Calculated properties

the gas-phase dissociation Ta(NtBu)(NEt2)3 → Ta(NtBu)(NEt2)2 + NEt2 was studied in r2SCAN-D4//ωB97X-D3(BJ) (remark: not checked against measurements), where its bond cleavage energy at 0 K equals 3.71 eV. Within GGA-PBEsol, the band of the symmetric C-H stretch of CH3 bonded to N (4 modes per cell) at the reacting site after the step Si-H* + HfCp(NMe2)3 → Si-Hf(C5H5)(NMe2)2* + HNMe2 on Si(100)-(2×1), with one H on each dimer atom (1.2 nm² cell) (remark: not checked against measurements; the product may have lower forms) is found to have an infrared intensity per cell for polarization perpendicular to the surface of 47 km/mol. Within B2GP-PLYP-D3(BJ)//ωB97X-D3(BJ), gaseous PbCl⁻ (triplet, anion of: lead monochloride) (remark: the singlet is spin-contaminated, so the true gap is probably about twice this) is found to have a singlet–triplet electronic energy gap (ES − ET) of 0.23 eV. Within PBEsol (partly with r2SCAN force constants) + T-matrix and Boltzmann transport, a Si-for-Sn substitution in tetragonal rutile SnO2 (neutral defects at 1e20 cm⁻³) (remark: the same calculation in r2SCAN missed its lab check) is found to have a mean phonon-defect scattering rate at 1.5 THz (mass perturbation only) of 0.49 ns⁻¹, a mean phonon-defect scattering rate at 2 THz (mass perturbation only) of 1.6 ns⁻¹, a mean phonon-defect scattering rate at 3 THz (mass perturbation only) of 10 ns⁻¹, a mean phonon-defect scattering rate at 4 THz (mass perturbation only) of 35 ns⁻¹, a mean phonon-defect scattering rate at 6 THz (mass perturbation only) of 47 ns⁻¹ and a mean phonon-defect scattering rate at 8 THz (mass perturbation only) of 64 ns⁻¹. Within rev-vdW-DF2, I-adatom-covered C49-TiSi2(021) (Si-terminated, axes a < c < b) (1.36 nm² of surface per periodic cell) (remark: the surface itself rearranges) is found to have a surface work function at 8.8 adsorbates/nm² of 5.02 eV and an adsorbate Bader charge, averaged over the adlayer, at 8.8 adsorbates/nm² of -0.37 e. Within LAK on r2SCAN geometries, a Zn atom (bonded to 4 O at 1.94 to 2.17 Å) in amorphous multicomponent oxide with In, Ga and Zn cations in a mole ratio of 2:1:1 (quenched structure 1, no defects) (remark: such values missed their lab check; a learned potential made the glass) is found to have a QCC C_Q for Zn-67 of 23.7 MHz. A vacant In site in indium gallium zinc oxide InGaZnO4 (P2/m) (Ga and Zn ordered in rows, charge -1, spin 1, on the In site with 6 O at a mean 2.19 Å, about C2h symmetry) was studied in DD-PBE0 on HSE06 geometries (remark: this charge is never the stable one), where its summed spin population Σρ(Ga) equals 0.00 electrons, its summed spin population Σρ(In) equals -0.02 electrons, its summed spin population Σρ(O) equals 2.01 electrons and its summed spin population Σρ(Zn) equals 0.01 electrons. Within DD-RSH-CAM, Ba on Al's site in alpha-Al2O3 (R-3c) is found to have a nearest-neighbor Ba-O distance (charge state 0) of 2.19 angstrom, an off-center distance of the Ba dopant, charge state 0 of 0.59 angstrom, a nearest-neighbor Ba-O distance (charge state -1) of 2.21 angstrom and an off-center distance of the Ba dopant, charge state -1 of 0.59 angstrom. Within optB88-vdW//rev-vdW-DF2, the reaction SiCl2N(CH3)2* → N(CH3)2* + SiCl2* on Si-terminated NbSi2(10-12) (remark: the same calculation in rev-vdW-DF2 missed its lab check) is found to have an Ea from the adsorbed reactant of 0.57 eV. Within r2SCAN+rVV10, a slab model of the antipolar orthorhombic Pbca Hf0.5Zr0.5O2 (010) surface (free-standing, 6 cation layers) (indexing basis (a, b, c) = (10.0, 5.2, 5.1) Å, interleaved Hf and Zr planes, ε∥ = -1.5% (biaxial), both faces bare) (remark: not checked against measurements) is found to have a mean M–(μ_2-O) bond distance on the face with the lower vacuum energy level of 1.98 angstrom, a mean Bader (AIM) charge per O atom bonded to 2 cations at the face whose vacuum level lies lower of -1.24 e, a mean M–(μ_3-O) bond distance on the face with the lower vacuum energy level of 2.14 angstrom and a mean Bader (AIM) charge per O atom bonded to 3 cations at the face whose vacuum level lies lower of -1.34 e. Within ωB97M-V//PBE0-D3(BJ), the gas-phase reaction SiMe3(NHSiMe3) + HF → SiMe3F + SiMe3(NH2) (remark: not checked against measurements) is found to have a ΔH_rxn at 298 K of -79.9 kJ mol⁻¹, a ΔGr at 298 K and 1 bar of -90 kJ mol⁻¹, a ΔGr at 500 K and 1 bar of -98 kJ mol⁻¹ and a ΔGr at 700 K and 1 bar of -107 kJ mol⁻¹. gaseous TiCl2(OH)⁻ (triplet, anion of: dichloro(hydroxo)titanium) was studied in B2GP-PLYP-D3(BJ)//ωB97X-D3(BJ) (remark: the singlet is spin-contaminated, so the true gap may differ much; a structure keeps a stray imaginary mode), where its singlet–triplet electronic energy gap (ES − ET) equals 0.27 eV. One Kr atom in amorphous Si3N4 (at one cell's bottleneck, in a ring of 5 Si and 5 N atoms, centred 1.85 Å from the nearest atom of the undisturbed glass, closest contact Kr to Si 2.23 Å) was studied in PBE0-D3(BJ) on r2SCAN+rVV10 geometries (remark: not checked against measurements; a learned potential made the glass; bonds of the glass change; a lower path may be missing), where its permeation energy barrier ΔE_perm (top of the easiest pathway through the glass, with the free gas as zero) equals 10.1 eV and its activation energy for diffusion, from the most stable site to the top of the easiest path through the glass equals 6.87 eV. Within transition-state theory on optB88-vdW//r2SCAN+rVV10 (no better than guessing on published processes), the initial uptake of bis(ethylcyclopentadienyl)ruthenium after the inhibitor (dimethylamino)trimethylsilane (100 Pa; a layer with a one-molecule gap in each cell wherever it stays, which leaves SiOCH with none) on OH-terminated Cu2O(100) (5.6 bridging groups per nm², a model for native Cu oxide) relative to methyl-terminated amorphous SiO2 (2.8 Si-CH3 and 1.4 OH per nm², a model for SiOCH) (precursor pressure of 10 Pa) (remark: r2SCAN+rVV10 missed its lab check on sticking probabilities; first steps on ideal surfaces, not a film's selectivity; one patch of a glass that a learned potential made; the slab may have a lower form; this approach missed its lab check on selectivity; uptake on SiOCH may be too high; uptake on oxidised Cu is rough) is found to have a log10 of the uptake rate ratio, surface-oxidized Cu versus SiOCH, 250 °C of 2.6 and a log10 of the uptake rate ratio, surface-oxidized Cu versus SiOCH, 350 °C of 1.3. Within HSE06 ΔSCF, a Zr atom (bonded to 1 H at 1.99 Å and 7 O at 2.07 to 2.44 Å; bonded to the added H; 3.6 Å into the orthorhombic Hf0.5Zr0.5O2 from the interface) at interstitial H (charge -1; 3.4 Å into the orthorhombic Hf0.5Zr0.5O2 from the interface) in a stack of o-Hf0.5Zr0.5O2(100)/a-SiO2 heterostructure (remark: atoms' shifts narrowly missed their lab check; one small model of the interface; the alloy is an ordered stand-in) is found to have a core-level Zr 3d binding-energy shift (relative to the mean line inside the orthorhombic Hf0.5Zr0.5O2 without the defect) of -0.76 eV. Within r²SCAN, an O atom (bonded to 2 Ga and 2 Zn; 2.53 Å from the defect) at interstitial H (charge -1; as a hydroxyl; nearest metals Zn at 2.4 Å, Ga at 2.5 Å, Ga at 2.6 Å, In at 2.8 Å and Ga at 2.8 Å) in amorphous multicomponent oxide with In, Ga and Zn cations in a mole ratio of 2:1:2 (remark: not checked against measurements; a learned potential made the glass; the structure isn't a minimum in HSE06; it may ionize in a larger cell; metals trap two of the electrons, and in HSE06 such forms are almost never as stable as charge +1; includes a lasting rearrangement of the glass; without the cell's charged background, about 0.2 eV higher per unit of positive charge; with the core hole its sign may differ) is found to have an initial-state ΔBE(O 1s) vs. the O mean in the defect-free film of 0.44 eV and an initial-state O 1s core-level shift (CLS) from the same atom's binding energy in the pristine structure of 0.04 eV. the reaction CC(O)CC(CF3)O* → CC(O)CC(CF2)O* + F* on Al-terminated θ-CuAl2(001) was studied in rev-vdW-DF2 (remark: the surface itself rearranges), where its C–F distance in the transition state, breaking bond equals 1.58 angstrom, its ν‡ (magnitude of the imaginary frequency, fixed slab) equals 198 1/cm, its net charge on the adsorbate at the saddle point (Bader partitioning) equals -4.09 e and its E_ZPE(TS) − E_ZPE(IS) equals -0.04 eV. Within PBE0-D3(BJ), the gas-phase reaction Ga(SiH3)Cl2 → GaCl2 + SiH3 (remark: not checked against measurements) is found to have a reaction enthalpy for bond cleavage at 298 K of 278.0 kJ mol⁻¹ and a reaction entropy at 298 K and 1 bar of 141 J/(mol K). Within r²SCAN, a-In-Ga-Zn-O (In:Ga:Zn = 1:2:1) containing an H_i defect (model 5 (171 atoms/cell), Fermi level at EC, reservoir ½H2) (remark: a learned potential made the glass; not checked against measurements; includes a lasting rearrangement of the glass) is found to have a formation energy E_f at the most favorable site for OH with two neighboring trapped electrons at charge -1 of -0.28 eV. the gas-phase reaction WF5(NHtBu) → WF5 + NHtBu was studied in a collision-limit estimate on ωB97M-V//PBE0-D3(BJ) (remark: not checked against measurements; unsure, as CCSD(T) disagrees), where its log10 k∞ (s⁻¹), upper bound, 200 °C equals -12.7, its log10 k∞ (s⁻¹), upper bound, 300 °C equals -6.8 and its log10 k∞ (s⁻¹), upper bound, 400 °C equals -2.7. Within scalar-relativistic MP2, an isolated neutral Zr–Ba atom pair (lowest-energy state found, with respect to the isolated atoms) (remark: not checked against measurements) is found to have an interaction energy ΔE_int at 1.4 Å of 59.18 eV, an interaction energy ΔE_int at 1.5 Å of 39.79 eV, an interaction energy ΔE_int at 1.6 Å of 26.60 eV, an interaction energy ΔE_int at 1.8 Å of 11.45 eV, an interaction energy ΔE_int at 2 Å of 4.242 eV and an interaction energy ΔE_int at 2.2 Å of 0.930 eV. one Zr atom on free-standing monolayer h-BN with a single B vacancy whose 3 rim atoms are replaced by O (at the transition state for passing through) was studied in r2SCAN+rVV10 (remark: the highest hop lies on one face, not in the crossing), where its distance of the atom from the monolayer mid-plane equals 1.88 angstrom, its Bader charge of Zr equals 1.02 e, its Hirshfeld magnetic moment of Zr equals 1.63 Bohr magnetons, its total magnetic moment equals 2 Bohr magnetons, its d_min(Zr–O) equals 1.98 angstrom and its d_min(Zr–B) equals 2.23 angstrom. Within GGA-PBEsol, S substituting for W at the coincidence interface of tetragonal WSi2(110) with Si-terminated 3C-SiC(111) (0.71 nm² of interface per solute atom, surface cell ratio 4:9, relative rotation 0.2°, residual SiC strain -1.7% / -2.5%) (remark: the same calculation in r2SCAN missed its lab check; an idealized interface, with no sites tried inside the SiC) is found to have a solute-induced change in the work of separation per solute atom in the Rice-Wang model, solute on the WSi2 side after fracture (negative = embrittling) of -1.61 eV. a 4-atom Ag cluster on bare AlN(10-10) (lowest flat-lying form) was studied in r2SCAN+rVV10, where its shortest Ag-Ag bond length in the cluster equals 2.63 angstrom, its shortest distance to a surface N atom equals 2.32 angstrom, its cluster net charge from Bader analysis equals -0.42 e, its total Hirshfeld spin moment of the cluster equals 0.0 Bohr magnetons and its E_adh (vs. isolated cluster at its as-adsorbed geometry, positive if bound) equals 4.90 eV.